orthorhombic Al₂Ga₂NiY (Cmcm) | r²SCAN | imaginary part of the interband dielectric function at 3 eV 19 | imaginary part of the interband dielectric function at 5 eV 7.8
trigonal IrRh₂Hf₃ (P3̄m1) | r²SCAN | imaginary part of the interband dielectric function at 3 eV 9.0 | imaginary part of the interband dielectric function at 5 eV 14
tetragonal AuPdHf₄ (P4/mmm) | r²SCAN | imaginary part of the interband dielectric function at 0.5 eV 50 | imaginary part of the interband dielectric function at 0.75 eV 45 | imaginary part of the interband dielectric function at 1 eV 36 | imaginary part of the interband dielectric function at 1.25 eV 26 | imaginary part of the interband dielectric function at 1.5 eV 23 | imaginary part of the interband dielectric function at 2 eV 24
monoclinic Zr₂CO (C2/c) | r²SCAN | imaginary part of the interband dielectric function at 3 eV 3.7 | imaginary part of the interband dielectric function at 5 eV 6.4
hexagonal Zn₂Nb (P6₃/mmc) | r²SCAN | imaginary part of the interband dielectric function at 0.5 eV 66 | imaginary part of the interband dielectric function at 0.75 eV 46 | imaginary part of the interband dielectric function at 1 eV 45 | imaginary part of the interband dielectric function at 1.25 eV 44 | imaginary part of the interband dielectric function at 1.5 eV 38 | imaginary part of the interband dielectric function at 2 eV 19
tetragonal CuLaAs₂ (I4/mmm) | r²SCAN | imaginary part of the interband dielectric function at 3 eV 16 | imaginary part of the interband dielectric function at 5 eV 8.9
monoclinic SnIn₈Mg₂ (C2/m) | r²SCAN | imaginary part of the interband dielectric function at 3 eV 6.3 | imaginary part of the interband dielectric function at 5 eV 1.6
monoclinic PdCuSe (C2/m) | r²SCAN | imaginary part of the interband dielectric function at 0.5 eV 55 | imaginary part of the interband dielectric function at 0.75 eV 27 | imaginary part of the interband dielectric function at 1 eV 20 | imaginary part of the interband dielectric function at 1.25 eV 18 | imaginary part of the interband dielectric function at 1.5 eV 15 | imaginary part of the interband dielectric function at 2 eV 11
monoclinic IrBa₂S (P2₁/m) | r2SCAN+rVV10 | imaginary part of the interband dielectric function at 3 eV 5.9 | imaginary part of the interband dielectric function at 5 eV 5.6
tetragonal Al₂Rh₂Co₂MnTi (P4̄m2) | r²SCAN | imaginary part of the interband dielectric function at 0.5 eV 24 | imaginary part of the interband dielectric function at 0.75 eV 21 | imaginary part of the interband dielectric function at 1 eV 24 | imaginary part of the interband dielectric function at 1.25 eV 22 | imaginary part of the interband dielectric function at 1.5 eV 22 | imaginary part of the interband dielectric function at 2 eV 24
rhombohedral In₇Cu₂Ca₃ (R3̄m) | r²SCAN | imaginary part of the interband dielectric function at 3 eV 12 | imaginary part of the interband dielectric function at 5 eV 4.1
tetragonal Sn₃InCu₄Ca₂ (P4̄m2) | r²SCAN | imaginary part of the interband dielectric function at 0.5 eV 50 | imaginary part of the interband dielectric function at 0.75 eV 31 | imaginary part of the interband dielectric function at 1 eV 17 | imaginary part of the interband dielectric function at 1.25 eV 15 | imaginary part of the interband dielectric function at 1.5 eV 14 | imaginary part of the interband dielectric function at 2 eV 14
trigonal Cu₂Ni₂Co (P3̄m1) | r²SCAN | imaginary part of the interband dielectric function at 0.5 eV 61 | imaginary part of the interband dielectric function at 0.75 eV 37 | imaginary part of the interband dielectric function at 1 eV 34 | imaginary part of the interband dielectric function at 1.25 eV 26 | imaginary part of the interband dielectric function at 1.5 eV 23 | imaginary part of the interband dielectric function at 2 eV 17
tetragonal Ga₄Cu₃PtY₂ (P4̄m2) | r²SCAN | imaginary part of the interband dielectric function at 0.5 eV 76 | imaginary part of the interband dielectric function at 0.75 eV 42 | imaginary part of the interband dielectric function at 1 eV 32 | imaginary part of the interband dielectric function at 1.25 eV 25 | imaginary part of the interband dielectric function at 1.5 eV 18 | imaginary part of the interband dielectric function at 2 eV 11
orthorhombic Ga₅AgSc₆ (Cmmm) | r²SCAN | imaginary part of the interband dielectric function at 3 eV 14 | imaginary part of the interband dielectric function at 5 eV 8.9
orthorhombic IrTbSi (Pnma) | r²SCAN | imaginary part of the interband dielectric function at 3 eV 13 | imaginary part of the interband dielectric function at 5 eV 8.9
tetragonal AuCo₂Ti (P4/mmm) | r²SCAN | imaginary part of the interband dielectric function at 0.5 eV 12 | imaginary part of the interband dielectric function at 0.75 eV 16 | imaginary part of the interband dielectric function at 1 eV 24 | imaginary part of the interband dielectric function at 1.25 eV 36 | imaginary part of the interband dielectric function at 1.5 eV 49 | imaginary part of the interband dielectric function at 2 eV 51
tetragonal Ga₁₀PdLa₂ (I4/mmm) | r²SCAN | imaginary part of the interband dielectric function at 0.5 eV 119 | imaginary part of the interband dielectric function at 0.75 eV 60 | imaginary part of the interband dielectric function at 1 eV 34 | imaginary part of the interband dielectric function at 1.25 eV 32 | imaginary part of the interband dielectric function at 1.5 eV 32 | imaginary part of the interband dielectric function at 2 eV 28
rhombohedral AuPt₄ (R3̄m) | r²SCAN | imaginary part of the interband dielectric function at 0.5 eV 137 | imaginary part of the interband dielectric function at 0.75 eV 72 | imaginary part of the interband dielectric function at 1 eV 43 | imaginary part of the interband dielectric function at 1.25 eV 36 | imaginary part of the interband dielectric function at 1.5 eV 29 | imaginary part of the interband dielectric function at 2 eV 20
tetragonal Ga₄Ir₃NiLa₂ (P4̄m2) | r²SCAN | imaginary part of the interband dielectric function at 3 eV 14 | imaginary part of the interband dielectric function at 5 eV 7.2
hexagonal PtSrAs (P6̄m2) | r²SCAN | imaginary part of the interband dielectric function at 0.5 eV 0.08 | imaginary part of the interband dielectric function at 0.75 eV 0.26 | imaginary part of the interband dielectric function at 1 eV 0.41 | imaginary part of the interband dielectric function at 1.25 eV 14 | imaginary part of the interband dielectric function at 1.5 eV 28 | imaginary part of the interband dielectric function at 2 eV 5.3
Heusler FeRu₂Si | r²SCAN | imaginary part of the interband dielectric function at 3 eV 23 | imaginary part of the interband dielectric function at 5 eV 9.5
hexagonal Al₃AuNb₂ (P6₃/mmc) | r²SCAN | imaginary part of the interband dielectric function at 3 eV 14 | imaginary part of the interband dielectric function at 5 eV 10
tetragonal AuMnHf₂ (P4/mmm) | r²SCAN | imaginary part of the interband dielectric function at 0.5 eV 91 | imaginary part of the interband dielectric function at 0.75 eV 65 | imaginary part of the interband dielectric function at 1 eV 41 | imaginary part of the interband dielectric function at 1.25 eV 29 | imaginary part of the interband dielectric function at 1.5 eV 22 | imaginary part of the interband dielectric function at 2 eV 12
monoclinic Ni₅Si₃ (C2/c) | r²SCAN | imaginary part of the interband dielectric function at 0.5 eV 76 | imaginary part of the interband dielectric function at 0.75 eV 52 | imaginary part of the interband dielectric function at 1 eV 38 | imaginary part of the interband dielectric function at 1.25 eV 25 | imaginary part of the interband dielectric function at 1.5 eV 21 | imaginary part of the interband dielectric function at 2 eV 14
hexagonal Al₉Co₃Si (P6₃/mmc) | r²SCAN | imaginary part of the interband dielectric function at 0.5 eV 72 | imaginary part of the interband dielectric function at 0.75 eV 60 | imaginary part of the interband dielectric function at 1 eV 54 | imaginary part of the interband dielectric function at 1.25 eV 44 | imaginary part of the interband dielectric function at 1.5 eV 39 | imaginary part of the interband dielectric function at 2 eV 28
NbRhAl (P63/mmc) | r²SCAN | imaginary part of the interband dielectric function at 0.5 eV 31 | imaginary part of the interband dielectric function at 0.75 eV 30 | imaginary part of the interband dielectric function at 1 eV 44 | imaginary part of the interband dielectric function at 1.25 eV 52 | imaginary part of the interband dielectric function at 1.5 eV 46 | imaginary part of the interband dielectric function at 2 eV 31
LaAu6Al (P4/mmm) | r²SCAN | imaginary part of the interband dielectric function at 3 eV 7.9 | imaginary part of the interband dielectric function at 5 eV 5.7
Pd13S3 (Fd-3m) | r²SCAN | imaginary part of the interband dielectric function at 3 eV 14 | imaginary part of the interband dielectric function at 5 eV 5.7
RuRh2Pt (R-3m) | r²SCAN | imaginary part of the interband dielectric function at 3 eV 17 | imaginary part of the interband dielectric function at 5 eV 4.3
hexagonal Hg₃RbF₉ (P6/mmm) | r²SCAN | imaginary part of the interband dielectric function at 3 eV 0.84 | imaginary part of the interband dielectric function at 5 eV 1.6
tetragonal Al₆AuCuLa₂ (P4mm) | r²SCAN | imaginary part of the interband dielectric function at 3 eV 16 | imaginary part of the interband dielectric function at 5 eV 8.3